Calculated properties

Within DFT-LDA, Y2Sc2Sn2N [I4/mmm] is found to have a near-Fermi-level density of states (DOS, window half-width ≈ 0.2 eV) of 0.853 states/eV per atom.